DFT results

Task: estimate the HSE06 on r2SCAN geometries result for the 102 O atoms in gallium zinc oxide (amorphous, 5 Ga per 1 Zn) (quenched sample no. 2, free of defects) (remark: such values missed their lab check; a learned potential made the glass).
Answer: mean size of the quadrupole coupling C_Q of ¹⁷O (over all) 5.07 MHz, mean size of the quadrupole coupling C_Q of ¹⁷O (over the 3 bonded to 2 metals) 5.35 MHz, mean size of the quadrupole coupling C_Q of ¹⁷O (over the 89 bonded to 3 metals) 5.28 MHz and mean size of the quadrupole coupling C_Q of ¹⁷O (over the 10 bonded to 4 metals) 3.05 MHz

Q: What does r2SCAN give for amorphous In-Ga-Zn-O (In:Ga:Zn = 1:3:2) (undefected) (remark: such values missed their lab check; a learned potential made the glass)?
A: The mean size of the quadrupole coupling C_Q of ¹⁷O (mean over 6 quenched samples) is 4.21 MHz, the mean size of the quadrupole coupling C_Q of ¹⁷O (lowest of 6 quenched samples) is 3.90 MHz, the mean size of the quadrupole coupling C_Q of ¹⁷O (highest of 6 quenched samples) is 4.43 MHz, the scatter (1σ) of the mean size of the quadrupole coupling C_Q of ¹⁷O (over 6 quenched samples) is 0.18 MHz, the mean size of the quadrupole coupling C_Q of ⁶⁷Zn (mean over 6 quenched samples) is 21.9 MHz and the mean size of the quadrupole coupling C_Q of ⁶⁷Zn (lowest of 6 quenched samples) is 20.0 MHz.

Task: estimate the HSE06 on r2SCAN geometries result for the 96 O atoms in glassy InGaZnO4 (quenched sample no. 8, free of defects) (remark: such values missed their lab check; a learned potential made the glass).
Answer: mean size of the quadrupole coupling C_Q of ¹⁷O (over all) 3.77 MHz, mean size of the quadrupole coupling C_Q of ¹⁷O (over the 48 bonded to 3 metals) 4.80 MHz and mean size of the quadrupole coupling C_Q of ¹⁷O (over the 47 bonded to 4 metals) 2.66 MHz

Task: estimate the LAK on r2SCAN geometries result for the 99 O atoms in amorphous In-Ga-Zn-O (In:Ga:Zn = 2:1:1) (quenched sample no. 4, free of defects) (remark: such values missed their lab check; a learned potential made the glass).
Answer: mean size of the quadrupole coupling C_Q of ¹⁷O (over all) 3.17 MHz, mean size of the quadrupole coupling C_Q of ¹⁷O (over the 40 bonded to 3 metals) 4.37 MHz and mean size of the quadrupole coupling C_Q of ¹⁷O (over the 57 bonded to 4 metals) 2.35 MHz

Task: estimate the r2SCAN with semicore states result for the 98 O atoms in amorphous In-Ga-Zn-O (In:Ga:Zn = 2:2:1) (quenched sample no. 2, free of defects) (remark: such values missed their lab check; a learned potential made the glass).
Answer: mean size of the quadrupole coupling C_Q of ¹⁷O (over all) 4.06 MHz, mean size of the quadrupole coupling C_Q of ¹⁷O (over the 65 bonded to 3 metals) 4.86 MHz and mean size of the quadrupole coupling C_Q of ¹⁷O (over the 31 bonded to 4 metals) 2.50 MHz

Q: What does r2SCAN give for the 108 O atoms in indium gallium oxide (amorphous, 3 In per 1 Ga) (quenched sample no. 4, free of defects) (remark: such values missed their lab check; a learned potential made the glass)?
A: The mean size of the quadrupole coupling C_Q of ¹⁷O (over all) is 3.65 MHz, the mean size of the quadrupole coupling C_Q of ¹⁷O (over the 50 bonded to 3 metals) is 4.93 MHz and the mean size of the quadrupole coupling C_Q of ¹⁷O (over the 57 bonded to 4 metals) is 2.55 MHz.

Task: estimate the r2SCAN with semicore states result for the 84 O atoms in indium zinc oxide (amorphous, 1 In per 2 Zn) (quenched sample no. 2, free of defects) (remark: such values missed their lab check; a learned potential made the glass).
Answer: mean size of the quadrupole coupling C_Q of ¹⁷O (over all) 2.72 MHz, mean size of the quadrupole coupling C_Q of ¹⁷O (over the 12 bonded to 3 metals) 4.03 MHz, mean size of the quadrupole coupling C_Q of ¹⁷O (over the 69 bonded to 4 metals) 2.53 MHz and mean size of the quadrupole coupling C_Q of ¹⁷O (over the 3 bonded to 5 metals) 1.76 MHz

Task: estimate the r2SCAN with semicore states result for amorphous In-Ga-Zn-O (In:Ga:Zn = 4:2:3) (undefected) (remark: such values missed their lab check; a learned potential made the glass).
Answer: mean size of the quadrupole coupling C_Q of ¹⁷O (mean over 6 quenched samples) 3.43 MHz, mean size of the quadrupole coupling C_Q of ¹⁷O (lowest of 6 quenched samples) 3.32 MHz, mean size of the quadrupole coupling C_Q of ¹⁷O (highest of 6 quenched samples) 3.61 MHz, scatter (1σ) of the mean size of the quadrupole coupling C_Q of ¹⁷O (over 6 quenched samples) 0.12 MHz, mean size of the quadrupole coupling C_Q of ⁶⁷Zn (mean over 6 quenched samples) 22.3 MHz and mean size of the quadrupole coupling C_Q of ⁶⁷Zn (lowest of 6 quenched samples) 20.0 MHz